First-principles data

HISS+SOC run on InKTe2 (I4/mcm, no. 140), (100) face, film 8.6 angstroms in thickness finished: electron affinity = 3.54 eV
rev-vdW-DF2 run on C2Hf2Zr (R-3m, no. 166), Nb_Zr, substituted fraction x = 1/7 finished: density of states within about 0.4 eV of the Fermi level = 0.471 states/eV per atom